When N on O's site next to Nb on Hf's site in monoclinic HfO2 (P21/c) (charge -1, spin 1/2, on the O site with 4 Hf at a mean 2.20 Å, about C1 symmetry, nucleus: O with 2 Hf at 2.03 to 2.12 Å and 1 Nb at 2.10 Å, 2.1 Å from the atom with the most spin) is calculated with PBEsol on HSE06 geometries, the isotropic ¹⁷O hyperfine coupling a is 4.11 MHz, the axial ¹⁷O hyperfine coupling b (A∥ = a + 2b) is -2.44 MHz and the net spin on the atom (in its Voronoi cell) is 0.030 electrons.